a-Si3N4 with an areal density of 4.3 per nm² for NH2 and 4.3 per nm² for NH, reaction [C7H5O2]* + Ru(tmm)(CO)3 → [C7H5O2]Ru(tmm)(CO)2* + CO (Ru(tmm)(CO)3 = tricarbonyl(trimethylenemethane)ruthenium) at a full inhibitor layer of benzoic acid (bound by PhCOOH + NH2* → C7H5O2* + NH3; 4.3 per nm²), less one molecule per cell,, 1.16 nm² periodic slab, gas held at 10 Pa by transition-state theory on HSE06-D3(BJ)//r2SCAN+rVV10 (remark: not checked against measurements; its edge-sharing tetrahedra may be unusually reactive; one patch of a glass that a learned potential made; the slab has a lower form; with estimated vibrations) => log10 of the net rate per site in s⁻¹ at 150 °C, for this reaction in the absence of competing ones -17.3, log10 of the net rate per site in s⁻¹ at 250 °C, for this reaction in the absence of competing ones -14.0, log10 of the net rate per site in s⁻¹ at 350 °C, for this reaction in the absence of competing ones -11.8
monoclinic InGaZnO4 (IGZO) (space group P2/m), Se_O, Ga and Zn ordered in rows, charge +1, spin 1/2, on the O site with 2 Ga and 2 Zn at a mean 2.03 Å, about Cs symmetry, nucleus: Ga with 3 O at 1.81 to 1.88 Å and 1 Se at 2.33 Å, 2.33 Å from the atom with the most spin, mean of 2 alike by DD-PBE0 on HSE06 geometries (remark: this charge is never the stable one; the isotropic part lacks core polarization) => isotropic hf interaction constant a of ⁶⁹Ga -40.2 MHz, anisotropic part (A∥ − a_iso)/2 of the ⁶⁹Ga hyperfine interaction -1.18 MHz
gas-phase dissociative ionization e⁻ + Bi(NMe2)2 → Bi(NMe2)⁺ + NMe2 + 2 e⁻ by ωB97M-V//ωB97X-D3(BJ) (remark: not checked against measurements) => thermodynamic energy threshold E_thr at 0 K 8.32 eV
aqueous cleavage of the Si-O bond of Si(OH)-O at a corner of the prism Si6O9, on the edge between its two triangles, whose other corners bear H (a cluster model of SiO2) by acid hydrolysis with H3O⁺, 3 additional explicit water molecules, 1 M etchant, associative mechanism by r2SCAN-D4/SMD//B3LYP-D4 (remark: this method missed its lab check; the change with temperature is unreliable; probably too high, as the hydronium must stay beside the bond) => log10 of the per-bond transition state theory rate in s⁻¹ at 80 °C in 1 M etchant -3.0, log10 of the per-bond transition state theory rate in s⁻¹ at 160 °C in 1 M etchant -1.7
Nb(110) with 3.3 F per nm² on its terrace, etch step *NbF4 + *F → NbF5(g) (the Nb is an adatom, and takes F from the terrace), 1.23 nm² cell by r2SCAN+rVV10 (remark: not checked against measurements) => energy change of reaction through to fully separated products 4.10 eV, ΔE_rxn (to adsorbed products) 0.66 eV, ΔE_des of the gaseous product 3.43 eV
gas-phase dissociative electron attachment e⁻ + HfCp2(OH)2 → HfCp(OH)2⁻ + Cp by B2GP-PLYP-D3(BJ)//ωB97X-D3(BJ) (remark: not checked against measurements) => thermodynamic energy threshold E_thr at 0 K 3.67 eV
hydroxylated monoclinic HfO2(-111) surface (2.3 terminal OH/nm², 2.3 bridging OH/nm²), surface O atom (bonded to Hf, and to Hf of the adsorbate; level with the adsorbate-free surface's top heavy atom) beside the adsorbed product of the step O-H* + (O)2Hf(C5H5)(NMe2)* → (O)3Hf(C5H5)* + HNMe2 (earlier: HfCp(NMe2)3 binds at O-H and loses NMe2 as HNMe2, then the grafted group loses NMe2 as HNMe2 to another O-H), surface concentration Γ = 0.76 nm⁻² by PBEsol ΔSCF on r2SCAN+rVV10 geometries (remark: its lab check passed, but had no case like this; the product may have lower forms) => BE(O 1s) relative to E_vac of the surface prior to adsorption (single-line experimental calibration) 534.92 eV, XPS chemical shift of O 1s from the substrate component -0.43 eV
transition state of the gas-phase protolysis Ru(EtCp)2 + N2H4 → Ru(NH2NH)(EtCp) + EtCpH, singlet path; EtCpH: 1-ethylcyclopentadiene by ωB97X-D3(BJ) => H-C distance (forming bond) 1.41 angstrom, Mayer bond order of the forming H-C bond 0.52